First-principles data

DFT (r2SCAN) gives F on O's site next to interstitial H in α-Al2O3 (R-3c) (net spin 1 μB at charge +1 and 0 μB at charge 0) (remark: one charge is never the lowest (negative U)) a mass-weighted displacement ΔQ between the charge states (+1/0) of 4.14 amu^½ Å and a largest displacement of an atom between the charge states (+1/0) of 1.20 Å.
ωB97M-V/SMD//B3LYP-D4 predicts that the Ga2O3 model cluster GaCl2(H2O)-OGa(OH)2(H2O) at the second transition state of its gallium–oxygen bond scission by H3PO4 in aqueous medium (3 further explicit waters, etchant at 1 mol/L, a path on which the metal first binds the new group; at this point: Ga-O breaks) has a Ga-O Wiberg bond order (bond to the leaving group) of 0.16, an intrinsic atomic orbital charge on the central Ga of 1.06 e and an intrinsic atomic orbital charge on the leaving O of -0.85 e.
r2SCAN molecular dynamics predicts that the recoil ejection of CuI from the surface of clean Cu(111) + 1.5 I/nm² (kick along the outward normal to the group CuI as a whole with ligands that it shared with its neighbours, which has 9 Cu-Cu and 2 I-Cu bonds to the surface and whose Cu lies 2.22 Å below the highest atom, 0.66 nm² cell at 0 K, one trajectory after a recoil of 5.343 eV) has a gain in potential energy (at 23.72 fs) of 0.59 eV, a gain in potential energy (at 48.87 fs) of 1.40 eV, a gain in potential energy (at 75.71 fs) of 2.17 eV, a gain in potential energy (at 105.79 fs) of 2.92 eV, a gain in potential energy (at 141.14 fs) of 3.51 eV and a gain in potential energy (at 188.97 fs) of 3.85 eV.
PBEsol ΔSCF on r2SCAN+rVV10 geometries gives a surface Ti atom (bonded to 7 Si, and to N of the adsorbate; 0.2 Å above the adsorbate-free surface's top heavy atom) beside intact adsorbed ZrCp(NMe2)3 on pristine C54 TiSi2(001) (coverage 0.64 per nm²) (remark: its lab check passed, but had no case like this; the thin slab distorts; the surface is metastable, as it has a lower form; its calibration, in a metal, may not carry over; at best metastable, as a reacted form is lower) a core-level Ti 2p3/2 binding energy (from the Fermi level, calibrated to one measured line) of 454.08 eV.
r2SCAN on HSE06 geometries gives Na_C in diamond (C) (charge 0, spin 3/2, about Td symmetry, nucleus: C with 4 C at 1.54 to 1.55 Å, 2.54 Å from the atom with the most spin, mean of 12 alike) a net spin on the atom (in its Voronoi cell) of 0.015 electrons.
B3LYP-D4/C-PCM predicts that the fourth transition state in the aqueous cleavage of the Si-N bond of Si(NH2)2(OH)-NHSiH3 (a cluster model of silicon nitride) by OH⁻ (4 further explicit waters, etchant at 1 mol/L, associative path; at this point: H transfer) has a Si-N distance (bond to the leaving group) of 2.055 Å and a magnitude of the imaginary frequency of 688 cm-1.
RPBE ΔSCF on r2SCAN+rVV10 geometries predicts that a Cl atom (bonded to Si; one of 2 alike) of intact adsorbed Si2Cl6 on uncovered (110) face of tungsten (coverage 0.88 per nm²) (remark: its lab check passed, but had no case like this; at best metastable, as a reacted form is lower; a charge-transfer final state, so the main line may lie higher) has a core-level Cl 2p3/2 binding energy (from the Fermi level, calibrated to one measured line) of 200.49 eV.
TASK on r2SCAN geometries gives AlN:Ge (P63mc, [Ge] = 1.3×10²¹ cm⁻³, 2.78% of Al sites) (periodic array of neutral dopants, at the undoped r2SCAN lattice, no spin-orbit coupling) (remark: not checked against measurements) a shift of the valence band edge on doping (aligned at the host's cores) of 0.000 eV, a spectral weight kept by the valence band edge of 95 %, a share of the valence band edge on Ge of 0.7 % and a spin splitting of the valence band edge (minority minus majority) of 0.048 eV.
r2SCAN+rVV10 predicts that a C atom (bonded to 2 H, N and C; one of 4 alike) of intact adsorbed Zr(NEtMe)4 on dried a-SiO2 with strained, exposed Si atoms and 1.4 free OH groups per nm² (coverage 0.69 per nm²) (remark: one small patch, and a learned potential made the glass; the surface is metastable, as it has a lower form; at best metastable, as a reacted form is lower) has a bond length C-H of 1.10 Å, a bond length C-N of 1.45 Å, a bond length C-C of 1.51 Å and a height above the adsorbate-free surface's top heavy atom of 2.4 Å.
DD-RSH-CAM predicts that Li on Mo's site in 2H-MoS2 (P63/mmc) (remark: a lower state may be missing) has a transition level below conduction band (-1/-2) of 0.50 eV.
hybrid DFT (HSE06) predicts that interstitial B near the interface of SiO2 on Si3N4 (1.1 Å into the amorphous Si3N4 from interface 2, bonded to 1 N + 2 O at charge +3, bonded to 1 N + 1 O + 1 Si at charge -1) (remark: one site in one model; its rebonding leaves an atom further out short of a bond; the defect moves or rebonds away from this site) has a net spin moment (charge state +2) of 1 μB, a length of the B atom's shortest bond, to O (charge state +2) of 1.355 Å, an intrinsic atomic orbital (IAO) charge of the B atom (charge state +2) of 0.62 e and a largest Hirshfeld spin of one atom, on Si (charge state +2) of 0.54 μB.
PBEsol ΔSCF on r2SCAN+rVV10 geometries predicts that a C atom (bonded to 3 H and C) of intact adsorbed Si(nPr)(OMe)3 on uncovered (0001) face of ruthenium (coverage 0.63 per nm²) (remark: not checked against measurements) has a core-level C 1s binding-energy shift (relative to C bonded to 3 H and C in gaseous Si(nPr)(OMe)3, after adding the adsorbate-free surface's work function) of -0.90 eV.